Interstitial N at the 90° Shockley partial in C [Fd-3m] (Burgers vector 1/6⟨112⟩, line along ⟨110⟩, glide plane (111), core structure: glide set, with the double-period reconstruction, one defect per 10.1 Å of line) was studied in DFT (r2SCAN), where its distance from N to its nearest atom (at the core, charge +1) equals 1.41 Å, its Löwdin charge of N (at the core, charge +1) equals -0.23 e, its distance of its best site from the core's centre (charge +1) equals 0.7 Å and its excess Voronoi volume of its best site in the clean core (charge +1) equals 3.0 %.